Crystal, Symmetry, Case, Functional, Result
Ge2Sn, "P3m1, no. 156", -0.75% biaxial strain in the (0001) plane, PET-MAD-S 1.6 (machine-learned potential), "strain-induced change in total energy 0.992 meV atom⁻¹; average in-plane normal stress (+ tensile, − compressive) -0.797 GPa"
InGa3Se3S, P3m1, -1% biaxial strain in the (0001) plane, PBE+D3(BJ), lowest zone-center optical phonon frequency (negative if imaginary) 19.33 cm⁻¹
ordered SiS0.25Se1.75, "C2, no. 5", -, r²SCAN, effective mass of electrons 0.51 m0
Sc2Ta2Al3GaSi4, C2, -, PBE, N(E) within ~0.4 eV of E_F 0.654 states/eV per atom